DFT (PBEsol) gives the neutral Pb_{Hg} defect in monoclinic PbSn₂HgTe₄ [P2/m] (32-site supercell, all Δμ = 0 relative to the elemental phases) an energy of formation of -0.6 eV.
DFT (PBEsol) gives the neutral Pᵢ defect in tetragonal FrKAu₄P₂ [I4̄m2] (32-site supercell, all Δμ = 0 relative to the elemental phases) an energy of formation of 1.7 eV.
SCAN+rVV10 predicts that the neutral Cᵢ defect in trigonal Ca₉Bi₃N₂ [P3̄m1] (28-site supercell, all Δμ = 0 relative to the elemental phases) (remark: doubtful: it includes the strain energy of another functional's geometry) has an energy of formation of -0.7 eV.
r2SCAN meta-GGA gives a neutral Na-on-Bi antisite in NaSc2BiO6 [R3] (40-atom cell, from the pure elements) (remark: doubtful) an energy of formation of 5.6 eV.
r2SCAN meta-GGA gives the neutral Va_{C} defect (site 2 of 2) in rhombohedral Zr₈C₄N₃O [R3̄m] (32-site supercell, all Δμ = 0 relative to the elemental phases) an energy of formation of 2.2 eV.
OFR2 gives the neutral Nᵢ defect in monoclinic Zr₂Ta₄C₅Si [Pm] (24-site supercell, all Δμ = 0 relative to the elemental phases) (remark: doubtful: it includes the strain energy of another functional's geometry) an energy of formation of 0.1 eV.
DFT (PBEsol) gives a neutral Mg vacancy in Mg2Hf2Zr [I4/mmm] (25-atom cell, from the pure elements) an energy of formation of 1.5 eV.
r2SCAN+rVV10 gives the neutral Hᵢ defect in monoclinic ZrCo₃Si₂ [C2/m] (36-site supercell, all Δμ = 0 relative to the elemental phases) (remark: doubtful: it includes the strain energy of another functional's geometry) an energy of formation of -0.1 eV.
DFT (PBEsol) predicts that a neutral Y vacancy (next to 1 Ge, 2 S and 3 Se) in Y6Ge2Se3S [P-1] (36-atom cell, from the pure elements) has an energy of formation of 2.6 eV.
MACE-MPA-0 (machine-learned potential) predicts that the neutral Va_{Co} defect in cubic MgZrCo₄ [F4̄3m] (24-site supercell, all Δμ = 0 relative to the elemental phases) has an energy of formation of 1.7 eV.
DFT-LDA gives a neutral Hg-on-Te antisite (site 5 of 5) in Cd4HgTe5 [Cm] (30-atom cell, from the pure elements) (remark: doubtful: it includes the strain energy of another functional's geometry) an energy of formation of 2.1 eV.
TM gives the neutral Va_{In} defect (next to 12 Cu and 4 In) in trigonal HfCu₈In₃ [P3m1] (36-site supercell, all Δμ = 0 relative to the elemental phases) (remark: doubtful: it includes the strain energy of another functional's geometry) an energy of formation of 1.1 eV.
r2SCAN meta-GGA predicts that a neutral Au vacancy (8-fold site) in Sc6Au5Ga [C2/m] (36-atom cell, from the pure elements) has an energy of formation of 1.9 eV.
SevenNet-l3i5 (machine-learned potential) gives a neutral O vacancy (site 1 of 3) in Sr2ZrTaO6 [P-1] (30-atom cell, from the pure elements) an energy of formation of 5.7 eV.
PET-MAD-S 1.6 (machine-learned potential) gives the neutral Va_{Zr} defect (site 2 of 2) in hexagonal Zr₄AlC₂Sb [P6̄m2] (32-site supercell, all Δμ = 0 relative to the elemental phases) an energy of formation of 5.1 eV.
HSE06 hybrid DFT predicts that the neutral Va_{Ni} defect in cubic MgHfNi₄ [F4̄3m] (24-site supercell, all Δμ = 0 relative to the elemental phases) (remark: doubtful: it includes the strain energy of another functional's geometry) has an energy of formation of 1.7 eV.
r2SCAN+SOC predicts that the neutral Te_{Sn} defect (next to 3 S and 3 Se) in rhombohedral Sn₄S₃Se₄Te [R3m] (24-site supercell, all Δμ = 0 relative to the elemental phases) (remark: doubtful: it includes the strain energy of another functional's geometry) has an energy of formation of 1.6 eV.
PET-OMAD-S (machine-learned potential) predicts that the neutral Va_{Pd} defect (site 2 of 4) in tetragonal Mg₂TiPd₉ [P4/mmm] (48-site supercell, all Δμ = 0 relative to the elemental phases) has an energy of formation of 1.4 eV.
DFT (PBEsol) gives a neutral Au vacancy in AgAu2InSb2 [P-4m2] (24-atom cell, from the pure elements) an energy of formation of 0.5 eV.
optPBE-vdW gives the neutral Va_{Cu} defect (site 2 of 3) in tetragonal Cu₅S₄ [I4̄2m] (36-atom simulation cell, Cu-rich chemical potentials) (remark: doubtful: it includes the strain energy of another functional's geometry) an energy of formation of 1.1 eV.
HSE06 hybrid DFT predicts that a neutral O interstitial in Ti2Pt9Ge [P4/mmm] (24-atom cell, from the pure elements) (remark: doubtful: it includes the strain energy of another functional's geometry) has an energy of formation of 5.1 eV.
DFT-LDA gives the neutral Va_{Ga} defect (site 3 of 5) in monoclinic InGa₅P₄As₂ [Cm] (36-site supercell, all Δμ = 0 relative to the elemental phases) (remark: doubtful: it includes the strain energy of another functional's geometry) an energy of formation of 3.8 eV.
optB88-vdW predicts that a neutral Ti vacancy in TiPt3S8 [P-3m1] (48-atom cell, from the pure elements) (remark: doubtful: it includes the strain energy of another functional's geometry) has an energy of formation of 7.1 eV.
DFT (PBEsol) gives the neutral Va_{Ag} defect in rhombohedral AgTaO₃ [R3̄c] (40-site supercell, all Δμ = 0 relative to the elemental phases) an energy of formation of 0.4 eV.